When Ge/TiN(111) (single adatom, 1 ML NH adsorbed at next-layer N sites) is calculated with r2SCAN+rVV10 (remark: an idealized termination), the d(ad–N), shortest, most stable site is 1.99 angstrom, the vertical distance above the outermost atom of the clean surface, at the minimum-energy site is 0.26 angstrom, the net Bader charge at the lowest-energy adsorption site is 1.11 e and the absolute Hirshfeld spin moment of the adatom at its most stable site is 0.00 Bohr magnetons.
We ran rev-vdW-DF2 on B/c-TaN(100) (single adatom, clean distorted surface) (remark: a lower site may have been missed; the adatom is metastable, as it's lower once it enters or rearranges the surface; a soft, vacancy-free slab, unlike the real crystal) and found that its d(ad–N), shortest, most stable site is 1.38 angstrom, its vertical distance above the outermost atom of the clean surface, at the minimum-energy site is 0.92 angstrom, its net Bader charge at the lowest-energy adsorption site is 0.22 e and its absolute Hirshfeld spin moment of the adatom at its most stable site is 0.00 Bohr magnetons.